Calculated properties

Compound  Case  Theory  Remark  Result
W substituting for Al at the Σ5 (310)[001] symmetric tilt grain boundary in CsCl-type NiAl  3.86 solute atoms per nm²  LAK + Landauer transport  the same calculation in r2SCAN missed its lab check on pure metals' clean boundaries; the solute changed the boundary's structure; may not be converged  segregation-induced change in GB specific resistance 0.351 fΩ m²; ASR (area-specific resistance) 0.946 fΩ m²; mean electron reflectivity 48.6 %; specific Landauer conductance (per unit area) 0.5133 ×10¹⁵ S/m²
Si substituting for Ni at the (101) twin boundary in MnP-type NiSi  1.98 solute atoms per nm²  LAK + Landauer transport  the same calculation in r2SCAN missed its lab check on pure metals' clean boundaries; a lower structure may exist; may not be converged  segregation-induced change in GB specific resistance -0.34 fΩ m²; ASR (area-specific resistance) 1.42 fΩ m²; mean electron reflectivity 46.7 %; specific Landauer conductance (per unit area) 0.3297 ×10¹⁵ S/m²
Al-doped Σ9 (114)[1-10] symmetric tilt grain boundary in bcc Mo  Mo-site substitution, solute areal density 4.75 nm⁻²  LAK + Landauer transport  the same calculation in r2SCAN missed its lab check on pure metals' clean boundaries; may not be converged  segregation-induced change in GB specific resistance 0.19 fΩ m²; ASR (area-specific resistance) 1.15 fΩ m²; mean electron reflectivity 57.6 %; specific Landauer conductance (per unit area) 0.5018 ×10¹⁵ S/m²
interstitial H at the Σ5 (210)[001] symmetric tilt grain boundary in CsCl-type RuAl  2.51 solute atoms per nm²  LAK + Landauer transport  the same calculation in r2SCAN missed its lab check on pure metals' clean boundaries; may not be converged  segregation-induced change in GB specific resistance 0.28 fΩ m²; ASR (area-specific resistance) 2.22 fΩ m²; mean electron reflectivity 74.7 %; specific Landauer conductance (per unit area) 0.3361 ×10¹⁵ S/m²
S at the Σ27 (115)[1-10] symmetric tilt grain boundary in fcc Cu  substituting for Cu, 1.0 solute atoms per nm²  LAK + Landauer transport  the same calculation in r2SCAN missed its lab check on pure metals' clean boundaries; may depend on the cell's size; may not be converged; the boundary changed form in its last relaxation  segregation-induced change in GB specific resistance 0.134 fΩ m²; ASR (area-specific resistance) 0.258 fΩ m²; mean electron reflectivity 22.5 %; specific Landauer conductance (per unit area) 0.8727 ×10¹⁵ S/m²
interstitial hydrogen impurity at the [001]-axis Σ5 (310) symmetric tilt boundary in Cu3Au-type Al3Sc  areal solute density 1.89 atoms/nm²  PBEsol + Landauer transport  the same calculation in r2SCAN missed its lab check on pure metals' clean boundaries; may not be converged  segregation-induced change in GB specific resistance 0.11 fΩ m²; ASR (area-specific resistance) 1.87 fΩ m²; mean electron reflectivity 52.1 %; specific Landauer conductance (per unit area) 0.2785 ×10¹⁵ S/m²
S solute at an asymmetric (10 -6 -4 1)/(8 -6 -2 -9) boundary (θ = 70°) in HCP Ru  lowest arrangement found, 7.94 solute atoms per nm²  r2SCAN + Landauer transport  this method missed its lab check on pure metals' clean boundaries; the solute changed the boundary's structure; a lower structure may exist  segregation-induced change in GB specific resistance 0.379 fΩ m²; ASR (area-specific resistance) 1.14 fΩ m²; mean probability of electron backscattering into the (10 -6 -4 1) grain for incidence from that grain 61.9 %; mean probability of electron backscattering into the (8 -6 -2 -9) grain for incidence from that grain 66.5 %; specific Landauer conductance (per unit area) 0.5644 ×10¹⁵ S/m²
Cu substituting for Si at the Σ5 (310)[001] symmetric tilt grain boundary in fluorite CoSi2  areal solute density 1.12 atoms/nm²  r2SCAN + Landauer transport  this method missed its lab check on pure metals' clean boundaries; a lower structure may exist; may not be converged  segregation-induced change in GB specific resistance 0.060 fΩ m²; ASR (area-specific resistance) 2.41 fΩ m²; mean electron reflectivity 65.7 %; specific Landauer conductance (per unit area) 0.2724 ×10¹⁵ S/m²
magnesium at the Σ5 [001](210) symmetrical tilt grain boundary in fcc iridium  Ir-site substitution, solute areal density 3.03 nm⁻²  LAK + Landauer transport  the same calculation in r2SCAN missed its lab check on pure metals' clean boundaries; may not be converged  segregation-induced change in GB specific resistance 0.208 fΩ m²; ASR (area-specific resistance) 0.693 fΩ m²; mean electron reflectivity 58.3 %; specific Landauer conductance (per unit area) 0.8418 ×10¹⁵ S/m²
C54 TiSi2 (131) twin boundary with C substituting for Si  areal solute density 1.37 atoms/nm², lattice parameters ordered a < b < c  PBEsol + Landauer transport  the same calculation in r2SCAN missed its lab check on pure metals' clean boundaries; may not be converged  segregation-induced change in GB specific resistance -0.19 fΩ m²; ASR (area-specific resistance) 1.73 fΩ m²; mean electron reflectivity 51.8 %; specific Landauer conductance (per unit area) 0.3000 ×10¹⁵ S/m²
Co-doped Σ7 (321)[-111] symmetric tilt grain boundary of bcc W  W-site substitution, solute areal density 2.66 nm⁻²  PBEsol + Landauer transport  the same calculation in r2SCAN missed its lab check on pure metals' clean boundaries; the functionals differ widely on the added resistance; what a magnetic solute adds depends strongly on the functional; the functionals differ on the solute's moment; may not be converged; its magnetic state is unsure  segregation-induced change in GB specific resistance 0.24 fΩ m²; ASR (area-specific resistance) 1.35 fΩ m²; mean electron reflectivity 55.1 %; specific Landauer conductance (per unit area) 0.4095 ×10¹⁵ S/m²
sulfur incorporated on the molybdenum sublattice at the [1-10]-axis (112) symmetric tilt grain boundary of C11b-phase MoSi2  areal solute density 1.22 atoms/nm²  PBEsol + Landauer transport  the same calculation in r2SCAN missed its lab check on pure metals' clean boundaries; may not be converged; sensitive to the cell, as the crystal has few channels  segregation-induced change in GB specific resistance 4.5 fΩ m²; ASR (area-specific resistance) 18.2 fΩ m²; mean electron reflectivity 72.4 %; specific Landauer conductance (per unit area) 0.03980 ×10¹⁵ S/m²
oxygen at the Σ5 [001](210) symmetrical tilt grain boundary in fcc rhodium  interstitial dopant, areal concentration 1.24×10¹⁸ m⁻²  LAK + Landauer transport  the same calculation in r2SCAN missed its lab check on pure metals' clean boundaries; may not be converged  segregation-induced change in GB specific resistance 0.033 fΩ m²; ASR (area-specific resistance) 0.334 fΩ m²; mean electron reflectivity 44.2 %; specific Landauer conductance (per unit area) 1.322 ×10¹⁵ S/m²